{"formula": "In2GaP2As", "sg": "P3m1", "case": "+3% biaxial strain in the (10-10) plane, other dimensions held", "xc": "GGA-PBEsol", "average nearest-neighbour interatomic distance [Å]": 2.533, "shortest center-to-vertex distance in the As coordination polyhedron [Å]": 2.506, "longest As–X distance (X = first-shell neighbor) [Å]": 2.620}
{"formula": "YMnO3", "sg": "R-3c", "case": "on the lattice of LaMnO3", "xc": "GGA-PBE", "average nearest-neighbour interatomic distance [Å]": 2.085, "average Y-site bond length (3 nearest neighbors) [Å]": 2.250}
{"formula": "V2S3Se", "sg": "P-6m2", "case": "on the lattice of Mo2S3Se", "xc": "PBE+D3(BJ)", "average nearest-neighbour interatomic distance [Å]": 2.368, "average V-site bond length (6 nearest neighbors) [Å]": 2.382}
{"formula": "spinel CuCr₂Se₄", "case": "uniaxial strain ∥ [001]: +1.6%, transverse dimensions constant", "xc": "GGA-PBEsol", "average nearest-neighbour interatomic distance [Å]": 2.397, "shortest center-to-vertex distance in the Cu coordination polyhedron [Å]": 2.360, "longest Cu–X distance (X = first-shell neighbor) [Å]": 2.360}
{"formula": "ZrTaNb₂N₄", "sg": "P-6m2", "case": "uniaxial strain ∥ [0001]: +3%, transverse dimensions constant", "xc": "r²SCAN", "average nearest-neighbour interatomic distance [Å]": 2.232, "shortest center-to-vertex distance in the Ta coordination polyhedron [Å]": 2.241, "longest Ta–X distance (X = first-shell neighbor) [Å]": 2.241}
{"formula": "InGa2As2Sb", "sg": "Imm2", "case": "+2% biaxial strain in the (001) plane, other dimensions held", "xc": "GGA-PBEsol", "average nearest-neighbour interatomic distance [Å]": 2.548, "shortest center-to-vertex distance in the Sb coordination polyhedron [Å]": 2.674, "longest Sb–X distance (X = first-shell neighbor) [Å]": 2.788}
{"formula": "Ga7As6Sb", "sg": "I-4m2", "case": "+1.6% biaxial strain in the (001) plane, other dimensions held", "xc": "GGA-PBEsol", "average nearest-neighbour interatomic distance [Å]": 2.498, "shortest center-to-vertex distance in the Sb coordination polyhedron [Å]": 2.614, "longest Sb–X distance (X = first-shell neighbor) [Å]": 2.614}
{"formula": "Ta2Nb3C5", "sg": "Immm", "case": "+1.5% uniaxial strain along [100], other dimensions held", "xc": "r²SCAN", "average nearest-neighbour interatomic distance [Å]": 2.239, "shortest center-to-vertex distance in the Ta coordination polyhedron [Å]": 2.236, "longest Ta–X distance (X = first-shell neighbor) [Å]": 2.254}
{"formula": "HfSnO4", "sg": "Cmmm", "case": "+2.4% uniaxial strain along [001], other dimensions held", "xc": "GGA-PBEsol", "average nearest-neighbour interatomic distance [Å]": 2.085, "shortest center-to-vertex distance in the Sn coordination polyhedron [Å]": 2.084, "longest Sn–X distance (X = first-shell neighbor) [Å]": 2.106}
{"formula": "SnGe₄Se₅", "sg": "Cm", "case": "-3% biaxial strain parallel to (001), zero out-of-plane strain", "xc": "GGA-PBEsol", "average nearest-neighbour interatomic distance [Å]": 2.656, "shortest center-to-vertex distance in the Se coordination polyhedron [Å]": 2.641, "longest Se–X distance (X = first-shell neighbor) [Å]": 2.935}
{"formula": "RuWN₂", "sg": "R-3m", "case": "in the unit cell of TiWN₂", "xc": "GGA-PBEsol", "average nearest-neighbour interatomic distance [Å]": 2.123, "average Ru-site bond length (6 nearest neighbors) [Å]": 2.118}
{"formula": "VZr2CN2", "sg": "P3m1", "case": "on the lattice of HfZr2CN2", "xc": "GGA-PBE", "average nearest-neighbour interatomic distance [Å]": 2.249, "average V-site bond length (6 nearest neighbors) [Å]": 2.262}
{"formula": "LiAg₂Cd", "sg": "Fm-3m", "case": "in the unit cell of MgAg₂Cd", "xc": "GGA-PBEsol", "average nearest-neighbour interatomic distance [Å]": 2.853, "average Li-site bond length (8 nearest neighbors) [Å]": 2.853}
{"formula": "OsBC", "sg": "P-6m2", "case": "in the unit cell of CoBC", "xc": "GGA-PBE", "average nearest-neighbour interatomic distance [Å]": 1.850, "average Os-site bond length (12 nearest neighbors) [Å]": 2.390}
{"formula": "Ta₄NbC₅", "sg": "R-3m", "case": "+3% biaxial strain parallel to (0001), zero out-of-plane strain", "xc": "DFT-LDA", "average nearest-neighbour interatomic distance [Å]": 2.253, "shortest center-to-vertex distance in the C coordination polyhedron [Å]": 2.245, "longest C–X distance (X = first-shell neighbor) [Å]": 2.268}
{"formula": "BiAsS₃", "case": "two-dimensional (2D) nanosheet", "xc": "GGA-PBE", "average nearest-neighbour interatomic distance [Å]": 2.438, "distance between the outermost atomic planes [Å]": 6.580, "a-axis length [Å]": 3.752, "b-axis length [Å]": 14.07, "average As-site bond length (3 nearest neighbors) [Å]": 2.377}
{"formula": "LiMg7", "sg": "P-6m2", "case": "+1% biaxial strain in the (0001) plane, other dimensions held", "xc": "GGA-PBEsol", "average nearest-neighbour interatomic distance [Å]": 3.127, "shortest center-to-vertex distance in the Li coordination polyhedron [Å]": 3.119, "longest Li–X distance (X = first-shell neighbor) [Å]": 3.202}
{"formula": "AgTe", "sg": "Pnma", "case": "-3.6% biaxial strain parallel to (001), zero out-of-plane strain", "xc": "GGA-PBE", "average nearest-neighbour interatomic distance [Å]": 2.797, "shortest center-to-vertex distance in the Te coordination polyhedron [Å]": 2.782, "longest Te–X distance (X = first-shell neighbor) [Å]": 3.238}
{"formula": "MgCd₂ZnS₄", "sg": "P3m1", "case": "uniaxial strain ∥ [11-20]: +1.6%, transverse dimensions constant", "xc": "GGA-PBEsol", "average nearest-neighbour interatomic distance [Å]": 2.438, "shortest center-to-vertex distance in the Cd coordination polyhedron [Å]": 2.505, "longest Cd–X distance (X = first-shell neighbor) [Å]": 2.537}
{"formula": "TaNbO₅", "sg": "Pmn2₁", "case": "+3% biaxial strain parallel to (001), zero out-of-plane strain", "xc": "DFT-LDA", "average nearest-neighbour interatomic distance [Å]": 1.888, "shortest center-to-vertex distance in the Nb coordination polyhedron [Å]": 1.790, "longest Nb–X distance (X = first-shell neighbor) [Å]": 2.199}
{"formula": "ZrTi2MoN4", "sg": "R3m", "case": "+3.38% shear strain between [0001] and [1-100]", "xc": "GGA-PBE", "average nearest-neighbour interatomic distance [Å]": 2.142, "shortest center-to-vertex distance in the Zr coordination polyhedron [Å]": 2.228, "longest Zr–X distance (X = first-shell neighbor) [Å]": 2.288}
{"formula": "Bi₂RuFeO₆", "sg": "Pmm2", "case": "+1% biaxial strain parallel to (100), zero out-of-plane strain", "xc": "rev-vdW-DF2", "remark": "doubtful", "average nearest-neighbour interatomic distance [Å]": 2.001, "shortest center-to-vertex distance in the O coordination polyhedron [Å]": 1.845, "longest O–X distance (X = first-shell neighbor) [Å]": 2.266}
{"formula": "Au₄N₃Cl₃", "sg": "C2", "case": "uniaxial strain ∥ [010]: +3%, transverse dimensions constant", "xc": "GGA-PBEsol", "average nearest-neighbour interatomic distance [Å]": 2.126, "shortest center-to-vertex distance in the Cl coordination polyhedron [Å]": 2.369, "longest Cl–X distance (X = first-shell neighbor) [Å]": 2.507}
{"formula": "CoIr2NiSi4", "sg": "Pm", "case": "-1.5% biaxial strain in the (001) plane, other dimensions held", "xc": "GGA-PBE", "average nearest-neighbour interatomic distance [Å]": 2.332, "shortest center-to-vertex distance in the Si coordination polyhedron [Å]": 2.296, "longest Si–X distance (X = first-shell neighbor) [Å]": 2.720}
{"formula": "LuVAg", "sg": "Fmm2", "case": "in the unit cell of LuVCd", "xc": "GGA-PBEsol", "average nearest-neighbour interatomic distance [Å]": 2.897, "average Ag-site bond length (14 nearest neighbors) [Å]": 3.173}
{"formula": "MgZnO₂", "sg": "P3m1", "case": "+1% biaxial strain parallel to (0001), zero out-of-plane strain", "xc": "GGA-PBE", "average nearest-neighbour interatomic distance [Å]": 2.010, "shortest center-to-vertex distance in the Zn coordination polyhedron [Å]": 2.016, "longest Zn–X distance (X = first-shell neighbor) [Å]": 2.033}
{"formula": "WRe₂S₃Se₃", "case": "two-dimensional (2D) nanosheet, under an in-plane biaxial strain of +1%", "xc": "GGA-PBEsol", "average nearest-neighbour interatomic distance [Å]": 2.422, "distance between the outermost atomic planes [Å]": 3.405, "shortest center-to-vertex distance in the W coordination polyhedron [Å]": 2.415, "longest W–X distance (X = first-shell neighbor) [Å]": 2.553}
{"formula": "Al₃GaO₆", "sg": "Cm", "case": "+4.5% biaxial strain parallel to (010), zero out-of-plane strain", "xc": "GGA-PBE", "average nearest-neighbour interatomic distance [Å]": 1.851, "shortest center-to-vertex distance in the O coordination polyhedron [Å]": 1.787, "longest O–X distance (X = first-shell neighbor) [Å]": 2.149}
{"formula": "TaNbCo₆", "sg": "P-6m2", "case": "uniaxial strain ∥ [1-100]: +3.6%, transverse dimensions constant", "xc": "GGA-PBEsol", "average nearest-neighbour interatomic distance [Å]": 2.466, "shortest center-to-vertex distance in the Nb coordination polyhedron [Å]": 2.552, "longest Nb–X distance (X = first-shell neighbor) [Å]": 2.624}
{"formula": "CdHgS2", "sg": "P-4m2", "case": "+2.25% shear strain between [110] and [001]", "xc": "GGA-PBEsol", "average nearest-neighbour interatomic distance [Å]": 2.531, "shortest center-to-vertex distance in the Cd coordination polyhedron [Å]": 2.525, "longest Cd–X distance (X = first-shell neighbor) [Å]": 2.530}
{"formula": "InAlAsP", "sg": "Pmm2", "case": "on the lattice of InGaAsP", "xc": "GGA-PBE", "average nearest-neighbour interatomic distance [Å]": 2.483, "average Al-site bond length (4 nearest neighbors) [Å]": 2.460}
{"formula": "RuAl", "sg": "P-6m2", "case": "in the unit cell of RuIr", "xc": "GGA-PBEsol", "average nearest-neighbour interatomic distance [Å]": 2.665, "average Al-site bond length (12 nearest neighbors) [Å]": 2.685}